First-principles data

[ωB97X-D3(BJ)] gas-phase oxidative addition CoCp(CO) + H2O → CoHCp(OH)(CO): Hirshfeld charge on Co in the product = 0.10 e
[ωB97X-D3(BJ)] gas-phase oxidative addition CoCp(CO) + SiH4 → CoH(SiH3)Cp(CO): Hirshfeld charge on Co in the product = -0.03 e
[ωB97X-D3(BJ)] gas-phase reaction CoCp(CO) + Si(OH)(OSiH3)3 → CoH(OSi(OSiH3)3)Cp(CO), second reactant: a molecular model of a lone silanol; surface modeled: silica: Hirshfeld charge on Co in the product = 0.13 e
[ωB97X-D3(BJ)] Co(CH2CHCH2)(CO)2 + HCl → CoH(CH2CHCH2)Cl(CO)2 (gas phase, oxidative addition) (remark: a species has a lower, rearranged form; the path may end in a higher isomer of the product): Hirshfeld charge on Co in the product = 0.04 e
[ωB97X-D3(BJ)] Co(CO)3 + HI → CoHI(CO)3 (gas phase, oxidative addition) (remark: the path may end in a higher isomer of the product): Hirshfeld charge on Co in the product = -0.01 e
[ωB97X-D3(BJ)] Co(CO)3 + HCl → CoHCl(CO)3 (gas phase, oxidative addition) (remark: the path may end in a higher isomer of the product): Hirshfeld charge on Co in the product = 0.02 e
[ωB97X-D3(BJ)] gas-phase reaction CoCp(CO) + Si(NH2)4 → CoH(NHSi(NH2)3)Cp(CO), second reactant: a molecular model of an amino group; surface modeled: silicon nitride: Hirshfeld charge on Co in the product = 0.10 e